Computed values

## GaAlIn2P2Sb2 [Pm]
PBEsol0+SOC results
V/N: 26.3 Å^3/atom

## Cs6AgAuO2 [P-6m2]
r2SCAN+D4 results
V/N: 38.3 Å^3/atom